Simulation summary

formula  space group  system  theory  net spin moment [μ_B/atom]
(10-10)-oriented K2MnGeF6 surface  #148  thickness t = 7.0 Å  r²SCAN  0.50
zirconium manganese germanide (ZrMnGe2)  #129  (100)-oriented surface, thickness t = 11.2 Å  HISS  0.90
(010)-oriented monoclinic TbHO2 surface  -  thickness t = 3.6 Å  HSEsol  1.50
KOsF6 (potassium hexafluoroosmate(V))  #148  (11-20)-oriented surface, thickness t = 3.8 Å  optPBE-vdW  0.38